Computed values

rev-vdW-DF2//r²SCAN+rVV10 gives the reaction Co* + TiF4(g) → [1 Ti in Co's place, with 2 F adsorbed]* + CoF2(g) at a top Co atom (originally bonded to 5 O) on clean CoO(100) surface (1.42 nm² surface cell) (remark: not checked against measurements; its electronic state is in doubt) a calculated reaction energy of the conversion reaction of 1.13 eV. RPBE//r²SCAN+rVV10 predicts that the reaction Ni* + ZrCl4(g) → [1 Zr in Ni's place, with 2 Cl adsorbed]* + NiCl2(g) at a top Ni atom (originally bonded to 5 O) on clean NiO(100) surface (1.38 nm² surface cell) (remark: not checked against measurements) has a calculated reaction energy of the conversion reaction of -0.84 eV. rev-vdW-DF2//r²SCAN+rVV10 gives the reaction Fe* + BCl3(g) → [1 B in Fe's place]* + FeCl3(g) at a top Fe atom (originally bonded to 5 O) on clean (01-12)-oriented α-Fe<sub>2</sub>O<sub>3</sub> slab (1.35 nm² surface cell) (remark: not checked against measurements) a calculated reaction energy of the conversion reaction of -0.13 eV. rev-vdW-DF2//r²SCAN+rVV10 gives the reaction La* + TiF4(g) → [1 Ti in La's place, with 1 F adsorbed]* + LaF3(g) at a top La atom (originally bonded to 6 O) on bare h-La<sub>2</sub>O<sub>3</sub>(0001) slab (1.20 nm² surface cell) (remark: not checked against measurements) a calculated reaction energy of the conversion reaction of 0.25 eV. rev-vdW-DF2//r²SCAN+rVV10 predicts that the reaction Si* + 2 Zn(CH3)2(g) → [2 Zn in Si's place]* + Si(CH3)4(g) at a top Si atom (originally bonded to 4 O) on amorphous SiO2 with 1.4 free OH per nm² (1.45 nm² cell) (remark: not checked against measurements; another Si also takes a fifth neighbour, which the equation doesn't show; one patch of a glass that a learned potential made; the site is in a strained three-membered ring; the surface is metastable, as it has a lower form) has a calculated reaction energy of the conversion reaction of 0.13 eV. r²SCAN+rVV10 predicts that the reaction Sn* + SiBr4(g) → [1 Si in Sn's place]* + SnBr4(g) at a top Sn atom (originally bonded to 5 O) on bare rutile SnO2(110) (1.29 nm² cell) (remark: not checked against measurements; sensitive to the slab's thickness) has a calculated reaction energy of the conversion reaction of -1.31 eV. ωB97M-V//r²SCAN+rVV10 gives the reaction Al* + GeCl4(g) → [1 Ge in Al's place, with 1 Cl adsorbed]* + AlCl3(g) at a top Al atom (originally bonded to 3 O) on bare α-Al2O3(0001) (1.37 nm² cell) (remark: not checked against measurements) a calculated reaction energy of the conversion reaction of -0.40 eV. rev-vdW-DF2//r²SCAN+rVV10 predicts that the reaction Ti* + 2 Zn(CH3)2(g) → [2 Zn in Ti's place]* + Ti(CH3)4(g) at a top Ti atom (originally bonded to 5 O) on unmodified anatase TiO<sub>2</sub>(101) (1.55 nm² surface cell) (remark: not checked against measurements) has a calculated reaction energy of the conversion reaction of 3.95 eV.